CuMoSe4 (P1) (P1 order with 67% unlike pairs) was studied in HSE06 (remark: doubtful: it includes the strain energy of another functional's geometry), where its E_form equals -0.1 eV/atom. Ta4MgC2As (P-6m2) was studied in RPA@r²SCAN, where its E_form equals -0.5 eV/atom. Zn3InAlTe6 (R3, rhombohedral) was studied in r2SCAN, where its E_form equals -0.5 eV/atom. La4Y2Ge3Se3 (Cm, monoclinic) was studied in PET-OMAD-S (machine-learned potential), where its E_form equals -1.4 eV/atom. Within HSE06, Pb3MgSnSe5 (R-3m) (R-3m order with 33% unlike pairs) (remark: doubtful: it includes the strain energy of another functional's geometry) is found to have an E_form of -0.7 eV/atom. Hg2Zn3Se5 (R3m, rhombohedral) was studied in PBEsol+D3 (remark: doubtful: it includes the strain energy of another functional's geometry), where its E_form equals -0.4 eV/atom. Within r2SCAN, ZnSnSe3 (R-3, rhombohedral) is found to have an E_form of -0.5 eV/atom. Ir2PtNiSi4 (Amm2, orthorhombic) was studied in PET-OMat-S (machine-learned potential), where its E_form equals -0.5 eV/atom. Within PBEsol, FeGe2SeTe2 (Immm, orthorhombic) (remark: not the ground state) is found to have an E_form of 0.1 eV/atom. Within WC, MgYAu2 (Amm2, orthorhombic) (remark: doubtful: it relaxed to a cell whose proportions differ from the given one's by over 8%) is found to have an E_form of -0.7 eV/atom. Within rev-vdW-DF2, PbBi4S7 (Cm) is found to have an E_form of -0.5 eV/atom. Within r2SCAN, Pd3Al (Cmmm, orthorhombic) is found to have an E_form of -0.6 eV/atom. Within SCAN+rVV10, ScTiHfN (P-3m1, trigonal) is found to have an E_form of -1.0 eV/atom. Within PBEsol, Ba4MgO5 (I4/m) is found to have an E_form of -2.5 eV/atom. Within MACE-MPA-0 (machine-learned potential), Nb2V6SiGe3 (C2) is found to have an E_form of -0.3 eV/atom. Within MACE-MPA-0 (machine-learned potential), Ru2NiAl3 (P4/mmm, tetragonal) is found to have an E_form of -0.7 eV/atom.